{"formula": "in-plane diffusion of N in the Σ3 (112)/[11̄0] symmetric tilt GB of BCC Ta", "xc": "DFT (r2SCAN)", "remark": "this method missed its lab check", "E_seg relative to the most stable bulk Ta site (negative = bound) [eV]": -0.39}